Measurements on SiC (F-43m) find a smallest direct gap of 6.0 eV (3C, 298 K). 3C-SiC was studied in DFT (LDA), where its calculated E_g^dir equals 4.601 eV.